| formula | space group | theory | remark | energy of mixing from Hf3ZrO8 and Ti3ZrO8 in the P-42m structure [meV/atom] |
|---|---|---|---|---|
| HfTi2ZrO8 | No. 89 | PBE | doubtful: it includes the strain energy of another functional's geometry | -44.08 |
| Hf2TiZrO8 | P-42m | MS2 | doubtful: the cell and its end members may not have kept one structure | -23.97 |